crystal  space group  theory  5d-projected electron count per La site in the occupied bands  4f-projected electron count per La site in the occupied bands  occupied La 4f band centre relative to E_F [eV]  3p-projected electron count per Si site in the occupied bands  occupied Si 3p band centre relative to E_F [eV]  6s-projected electron count per Bi site in the occupied bands
La6SiBi2Te3  C2/m  r2SCAN+rVV10  2.0  0.2  -1.93  3.1  -1.39  1.5